* H interstitial near the amorphous HfO$_{2}$/monolayer WS$_{2}$ interface, charge-dependent bonding (+1: 1 Hf + 1 O, -1: 2 Hf), 4.3 Å within a-HfO$_{2}$ from interface 1: TASK (remark: one site in one model; a metastable level in HSE06; its depth differs with its charge; the same calculation in HSE06 missed its lab check) Fermi level at the 0/-1 charge-state crossover, relative to the monolayer WS$_{2}$ VBM 0.24 eV